O_i near the SiO₂/Si₀.₇₅Ge₀.₂₅(110) interface, Si₀.₇₅Ge₀.₂₅ strained to Si, 3.3 Å from interface 1 in a-SiO₂, bonded to 2 Si for q = 0 and to 2 Si for q = -2
functional: HSE06
remark: one site in one model; one charge is only metastable; its rebonding leaves an atom further out short of a bond; not converged with the cell's size; this method missed its lab check
Fermi level position above the Si₀.₇₅Ge₀.₂₅ VBM where the stable charge state changes between -1 and -2: 0.98 eV
E_C − E_t (-1/-2, Si₀.₇₅Ge₀.₂₅): -0.09 eV
ε(-1/-2) − E_VBM, a-SiO₂: 4.80 eV
CTL (-1/-2) depth below the a-SiO₂ CBM: 2.67 eV

substitutional P on the Si sublattice with added H, near the interface of HfO₂/SiO₂ on Si₀.₇₅Ge₀.₂₅(001) with the in-plane lattice constant of Si, 7.3 Å deep in Si₀.₇₅Ge₀.₂₅, from interface 1 at its top (001) face bordering SiO₂
functional: TASK
remark: one site in one model; a metastable level in HSE06; the passivant doesn't stay bonded at the defect; the same calculation in HSE06 missed its lab check
Fermi level position above the Si₀.₇₅Ge₀.₂₅ VBM where the stable charge state changes between +2 and +1: 0.04 eV

N on Si's site near the interface of pseudomorphic Si0.75Ge0.25 on Si(001), 0.3 Å into Si from interface 1, 4-fold Si-coordinated site
functional: r2SCAN
remark: one site in one model; one charge is only metastable; the same calculation in HSE06 missed its lab check
Fermi level position above the Si₀.₇₅Ge₀.₂₅ VBM where the stable charge state changes between +1 and 0: -0.14 eV